Computed values

When an unsupported 8-cation-layer Hf0.5Zr0.5O2 (110) slab cleaved from the monoclinic P21/c phase (bare, with alternating planes of hafnium and zirconium) is calculated with one-shot HSE06 on r2SCAN+rVV10 orbitals and geometries (remark: not checked against measurements), the surface energy σ (mean of both faces) is 1.44 J m-2, the energy difference E − Em (m: bulk monoclinic P21/c phase) is 430.2 meV per cation and the polymorph energy of the bulk from which the slab was cut, measured from the monoclinic (P21/c) bulk is 0.1 meV per cation. We ran r2SCAN on an O atom (bonded to 2 In and 2 Ga; 3.72 Å from the defect) at an O vacancy holding two H (charge +2; as one H on metal and a hydroxyl; the missing O was bonded to 1 In and 3 Ga; nearest metals Ga at 1.9 Å, Ga at 2.2 Å, Ga at 2.3 Å, In at 2.5 Å and Ga at 3.6 Å) in amorphous indium gallium oxide with an atomic In:Ga ratio of 1:5 (remark: such values missed their lab check; a learned potential made the glass) and found that its C_Q (e²qQ/h) of ¹⁷O is 2.21 MHz and its asymmetry parameter η of the electric field gradient tensor is 0.44. We ran ωB97M-V/C-PCM//B3LYP-D4 on the attack of HCl(aq) that breaks the Si–N bond of Si(NH2)3-NH2 (a cluster representing silicon nitride) (3 additional explicit water molecules, 1 M preassociated etchant, direct pathway without adduct formation) (remark: this method missed its lab check; the change with temperature is unreliable; a lower path may exist; ωB97M-V's Si-N barriers are far below those from measured etch rates) and found that its base-10 logarithm of the per-bond Eyring rate in s⁻¹ at 80 °C and a pre-associated etchant concentration of 1 mol L⁻¹ is 4.2. We ran harmonic transition-state theory on RPBE//rev-vdW-DF2 on the reaction RuCl2(CO)2* → RuCl2(CO)* + CO* on Ru(0001) precovered with 5.9 N per nm² (1.02 nm² cell) (remark: the layer rearranges into a higher form than its reference, and a lower one may exist; the barrier may be too high, as the path starts above the reactants' lowest state; the saddle has no imaginary mode on a rigid slab) and found that its 300 °C reverse rate constant per site at unit coverages, log10(k/s⁻¹) is 0.4. When the gas-phase reaction WOBr2 → WOBr + Br is calculated with a collision-limit estimate on CCSD(T)//PBE0-D3(BJ) with Lindemann falloff (remark: not checked against measurements; a ground state's spin is unsure), the log₁₀ kub (s⁻¹), upper bound at T = 300 °C and p(N2) = 100 Pa is -21.5. When the gas-phase dissociative electron attachment e⁻ + SiF3(acac) → SiF2(acac) + F⁻ (acac: acetylacetonato) is calculated with B2GP-PLYP-D3(BJ)//ωB97X-D3(BJ) (remark: not checked against measurements), the thermochemical reaction threshold ΔE(0 K) is 1.71 eV. When an O vacancy near the interface in HfO2/SiO2/Si(001) (site bound to 3 Hf in a-HfO2, 2.7 Å away from interface 2, the first between SiO2 and HfO2) is calculated with TASK (remark: one site in one model; the same calculation in HSE06 missed its lab check), the defect level (+1/0) above EV of silicon is 0.68 eV. When grain-boundary Ti in fcc Cu (Σ17 symmetric tilt, (410) plane, [001] axis) (areal solute density 1/0.79 nm⁻²) is calculated with r2SCAN (remark: only its sign was checked against measurements), the change in ideal work of separation per segregant atom, Rice-Wang thermodynamic model, segregant at its most favourable site on either fracture surface (negative if embrittling) is 0.54 eV and the change in work of separation per area, solute in the most favourable surface site on either side of the fracture is 0.11 J m-2.